Simulation summary

Y3Sc3Zn2N2 (R-3m), 2 + 2 superlattice / DFT-PBEsol / volume: 18.7 Å3/atom
CNO₂Ti₄ (P4/mmm), superlattice with a 2 + 2 repeat / DFT-PBEsol / formation enthalpy: -2.03 eV per atom
Fe2Ga (P-3m1) / DFT (LDA) / formation enthalpy: -0.13 eV per atom
Sc₂HfZrN₄ (scandium hafnium zirconium nitride) (P4/mmm), superlattice with a 1 + 1 repeat / DFT-HSE06 (remark: doubtful: it includes the strain energy of another functional's geometry) / formation enthalpy: -2.07 eV per atom
TaRuGe (Pnma) / HISS / average DOS within approximately ±0.4 eV of the Fermi level: 0.404 states/eV per atom
intermetallic SrAuPb₂ (Cmcm) / WC / average DOS within approximately ±0.4 eV of the Fermi level: 0.415 states/eV per atom
intermetallic GdInAl₂ (P4/mmm) / DFT-r2SCAN / average DOS within approximately ±0.4 eV of the Fermi level: 0.344 states/eV per atom / DOS spin polarization near E_F: -15.64 % / maximum site-projected spin moment: 6.840 Bohr magnetons
intermetallic Mo₄IrRhCo₂ (P4/mmm), superlattice with a 1 + 1 repeat / DFT (LDA) / calculated VBM–CBM gap: 0.00 eV